Calculated properties

We ran ωB97X-D3(BJ) on gaseous Ni(CH3N(CH3)CH2CH(CH2)O)(dmap) (dmap: 1-dimethylamino-2-propoxide) and found that its molecular dipole moment is 0.46 D.